First-principles data

Compound; Space group; System; Theory; Remark; Formation enthalpy [eV]
TaW3S2Se6; Pm; neutral Se-on-W antisite (site 2 of 3), 24-atom cell, from the pure elements; OFR2; doubtful: it includes the strain energy of another functional's geometry; 3.69
rhombohedral FrIBrCl; R3m; neutral F_{i}, relative to the pure elements, supercell of 32 atoms; r2SCAN+D4; -; -0.79
tetragonal Ag6InSb; P4/mmm; neutral In_{i}, relative to the pure elements, supercell of 32 atoms; rMS-RPBEl; doubtful: it includes the strain energy of another functional's geometry; 2.09
tetragonal ScIrCoB2; I-4m2; neutral V_{Sc}, relative to the pure elements, supercell of 25 atoms; HSE06; doubtful: it includes the strain energy of another functional's geometry; 4.81
Pd5Al3; P63/mcm; neutral Al interstitial, 32-atom cell, Al-rich; MACE-MPA-0 (machine-learned potential); -; -0.79
hexagonal Mg7Sb; P-6m2; neutral V_{Mg} (site 3 of 3), magnesium-rich, 48 atoms/cell; vdW-DF-cx; doubtful: it includes the strain energy of another functional's geometry; 0.61
Zr5Ga2Sb; Fmmm; neutral Zr-on-Ga antisite, 32-atom cell, from the pure elements; HSE06; doubtful: it includes the strain energy of another functional's geometry; 2.15
monoclinic Al2B4N5As; Cm; neutral V_{N} (site 1 of 5), relative to the pure elements, supercell of 24 atoms; r²SCAN; -; 4.01
MgMnCr4Se8; F-43m; neutral Mg interstitial, 28-atom cell, from the pure elements; MS1; doubtful: it includes the strain energy of another functional's geometry; 0.97
tetragonal NbWMo14; P4/mmm; neutral V_{Mo} (site 4 of 5), relative to the pure elements, supercell of 32 atoms; PBEsol; -; 3.41
NbMoN2; Pmma; neutral N vacancy (next to 4 Mo and 2 Nb), 32-atom cell, from the pure elements; PBEsol; -; 2.53
orthorhombic BaPd2Al5; Immm; neutral H_{i}, relative to the pure elements, supercell of 32 atoms; HSE06; doubtful: it includes the strain energy of another functional's geometry; -0.32
Co2PtNi3; C2/m; neutral Co vacancy (next to 6 Co and 6 Ni), 36-atom cell, from the pure elements; optPBE-vdW; doubtful: it includes the strain energy of another functional's geometry; 1.15
BeZn2Se2Te; P3m1; neutral Zn-on-Te antisite, 24-atom cell, from the pure elements; HSE06; doubtful: it includes the strain energy of another functional's geometry; 4.65
trigonal CdTiTeO6; P312; neutral Cu_{i}, relative to the pure elements, supercell of 27 atoms; LDA; doubtful: it includes the strain energy of another functional's geometry; 0.91
rhombohedral ZnSe (zinc monoselenide); R3m; neutral V_{Zn} (site 2 of 4), selenium-rich, 32 atoms/cell; PET-OMat-S (machine-learned potential); -; 1.55
hexagonal SrRh6SbAs3; P-6m2; neutral V_{Rh} (4-fold site), relative to the pure elements, supercell of 33 atoms; HSE06; doubtful: it includes the strain energy of another functional's geometry; 1.08
orthorhombic SrGa4O7; Pmn21; neutral Sr_{i}, relative to the pure elements, supercell of 48 atoms; SevenNet-0+D3(BJ) (machine-learned potential); -; -0.29
orthorhombic Fe3Pt2Ni3; Pmmm; neutral V_{Ni} (next to 4 Fe, 4 Ni and 4 Pt), relative to the pure elements, supercell of 32 atoms; PBEsol; -; 1.65
trigonal RuCu8Al3; P3m1; neutral Al_{Cu} (site 2 of 8), relative to the pure elements, supercell of 36 atoms; r2SCAN+SOC; doubtful: it includes the strain energy of another functional's geometry; -0.50
triclinic WMo3Se3Te5; P1; neutral V_{Se} (site 3 of 3), relative to the pure elements, supercell of 24 atoms; HSE06; doubtful: it includes the strain energy of another functional's geometry; 3.46
ZrCd3; Pm-3m; neutral Cd vacancy, 32-atom cell, Cd-rich; r2SCAN+D3(BJ)-ATM; -; 1.87
hexagonal Ti4GeC2Bi; P-6m2; neutral Ti_{Bi}, relative to the pure elements, supercell of 32 atoms; r²SCAN; doubtful; -0.54
ordered In0.875Ga0.125Se; -; neutral V_{Se} (site 1 of 4) in a sheet, relative to the pure elements, supercell of 32 atoms; HSE06; doubtful: it includes the strain energy of another functional's geometry; 2.90
AgCuAl3; I4mm; neutral Ag vacancy, 45-atom cell, from the pure elements; PBEsol; -; 0.55
orthorhombic SrScAgSSe2; Cmcm; neutral V_{Se}, relative to the pure elements, supercell of 36 atoms; r²SCAN; -; 2.78
tetragonal Pt5AlSn; P4/mmm; neutral Sn_{Pt} (12-fold site), relative to the pure elements, supercell of 28 atoms; r²SCAN; -; 0.27
monoclinic Si6Ge5Sn; Pm; neutral V_{Ge} (site 2 of 5), relative to the pure elements, supercell of 24 atoms; HSE06; doubtful: it includes the strain energy of another functional's geometry; 2.16
Ti4C2AsP; P-6m2; neutral Ti vacancy (site 2 of 2), 32-atom cell, from the pure elements; r2SCAN+D3(BJ); -; 5.11
orthorhombic CsNa2As; Pmmn; neutral V_{Cs}, relative to the pure elements, supercell of 32 atoms; LDA; doubtful: it includes the strain energy of another functional's geometry; 1.81
monoclinic Sn2SiGeO8; C2; neutral V_{O} (site 3 of 4), relative to the pure elements, supercell of 24 atoms; WC; doubtful: it includes the strain energy of another functional's geometry; 3.24
Ag4Al7; P1; neutral Al-on-Ag antisite (site 3 of 4), 33-atom cell, Al-rich; PBEsol; -; 0.08